LAK on r²SCAN geometries run on amorphous In2O3, In atom (bonded to 5 O; 3.20 Å from the defect) (the lower in coupling of 2 such) at interstitial H (charge -1; as H on metal; nearest metals In at 1.8 Å, In at 2.0 Å, In at 3.1 Å, In at 3.2 Å and In at 3.2 Å) (remark: such values missed their lab check, which had only other elements; a learned potential made the glass; usually not the lowest form at this charge; the sign means little, as η is near 1) finished: ¹¹⁵In quadrupole coupling C_Q (eQV_zz/h) = -229 MHz
r²SCAN+rVV10 run on capacitor at V = 0 (film: wurtzite Al0.86Sc0.14N (0001), both electrodes: VN (111) with V termination), 8 cation monolayers, alloy ordered with zigzag chains of the minor cation, misfit taken up by straining the rocksalt VN, atomically abrupt interfaces, no domain walls, numbering starts at the interface with negative polarization charge (remark: not checked against measurements) finished: DOS at the Fermi level in cation layer 1 = 0.023 per eV per cation, DOS at the Fermi level in cation layer 2 = 0.0019 per eV per cation, DOS at the Fermi level in cation layer 3 = 0.00020 per eV per cation, DOS at the Fermi level in cation layer 4 = 2.7e-05 per eV per cation, DOS at the Fermi level in cation layer 5 = 7.2e-05 per eV per cation, DOS at the Fermi level in cation layer 6 = 0.00057 per eV per cation